At the DFT-r2SCAN level, monoclinic SrPbO2 [#15] shows a compression modulus of 65 GPa.
At the the study of a defect (r2SCAN, against HSE06's band edges) level, a K interstitial (K_i) in tetragonal ZnIn2SnSb4 [#121] shows a defect formation energy E_f (EF at midgap, most favorable chemical potentials) of 1.60 eV and an interstitial formation energy at mid-gap (elemental reference) of 0.36 eV.
According to r2SCAN+rVV10, tetragonal CuCd16Zn16Te32 [#119] (spin polarization neglected) has an atomic volume of 31.0 Å^3/atom.
According to DFT-r2SCAN, tetragonal Ag2MgSiSe4 [#121] has a total magnetic moment per atom of 0.00 μ_B/atom.